| compound | symmetry | functional | remark | formation energy per atom [eV/atom] | experimental value |
|---|---|---|---|---|---|
| Ca3Ta2O3S4 | P6_3, hexagonal | r²SCAN | - | -2.35 | - |
| BaSc2B2O7 | Cmcm | r²SCAN | - | -3.24 | - |
| YMnNiGe2 | I-4m2 | PET-OMat-S (machine-learned potential) | - | -0.58 | - |
| InBr2I | P6_3/mmc, hexagonal | PBEsol | doubtful: it relaxed to a cell whose proportions differ from the given one's by over 8% | -0.48 | - |
| CdMg4S2Se3 | Imm2, orthorhombic | r²SCAN | - | -1.38 | - |
| ordered In0.5Al0.5N | P-3m1, trigonal | r²SCAN | - | -0.58 | - |
| CaWO3 | P2_1/c, monoclinic | r²SCAN | doubtful: it includes the strain energy of another functional's geometry | -2.35 | - |
| hafnium triselenide | Cmcm, orthorhombic | mBEEF | doubtful: it includes the strain energy of another functional's geometry | -1.02 | - |
| Y2Al3 | Cmcm, orthorhombic | rMS-RPBEl | doubtful: it includes the strain energy of another functional's geometry | -0.48 | - |
| Na2LiWO3H3 | R3, rhombohedral | r²SCAN | - | -1.35 | - |
| V2WFe3Co6 | R3m, rhombohedral | PBE | - | -0.09 | - |
| ScTi2BiO6 | I4mm, tetragonal | MS-B86bl | doubtful: it includes the strain energy of another functional's geometry | -2.44 | - |
| La2Ag3Ni | Pmm2, orthorhombic | HSE06 | - | -0.25 | - |
| NbV5C2As2 | Amm2 | PET-OMat-S (machine-learned potential) | - | -0.51 | - |
| Pb2MgZnS4 | Pmm2, orthorhombic | LDA | - | -0.79 | - |
| Ta2MoOs | Fm-3m, cubic | r²SCAN | - | -0.45 | - |
| Mg3Zn3Se5Te | P3m1, trigonal | PBEsol | - | -0.87 | - |
| CaAg4P2 | Cmmm | MS2 | doubtful: it includes the strain energy of another functional's geometry | -0.27 | - |
| Sc2MnCuC | P4/mmm, tetragonal | SOGGA | not the ground state; doubtful: it includes the strain energy of another functional's geometry | -0.25 | - |
| Cu7In | Fm-3m, cubic | PET-OMat-S (machine-learned potential) | - | 0.04 | - |
| K2CaTiSe4 | P1 | PBEsol | - | -1.37 | - |
| silver thiogallate | P3m1, trigonal | HSE06 | doubtful: it includes the strain energy of another functional's geometry | -0.48 | AgGaS2 (I-42d): formation enthalpy -302.8 kJ/mol (298 K, EMF) |
| Ir3PtAl4 | R-3m, rhombohedral | r2SCAN+rVV10 | doubtful: it includes the strain energy of another functional's geometry | -0.98 | - |
| Ga2Te2S3 | C2/m | MACE-MPA-0+D3(BJ) (machine-learned potential) | - | -0.36 | - |
| V5ReRu4 | P4/mmm, tetragonal | HSE06 | - | -0.39 | - |
| Li2MgCl2Br2 | Cmmm | r²SCAN | - | -1.97 | - |
| LiZnGe | P6_3/mmc, hexagonal | OFR2 | - | -0.19 | - |
| MgRuAl | Amm2, orthorhombic | r²SCAN | - | -0.33 | - |
| ZrPd5In | P4/mmm, tetragonal | rSCAN | doubtful: it includes the strain energy of another functional's geometry | -0.68 | - |
| orthorhombic indium tungstate | - | r2SCAN+D3(BJ)-ATM | - | -2.17 | - |
| LaRu3B2 | P6/mmm, hexagonal | PET-OMat-S (machine-learned potential) | - | -0.39 | - |
| TlInP2S6 | P2_1, monoclinic | r²SCAN | - | -0.46 | - |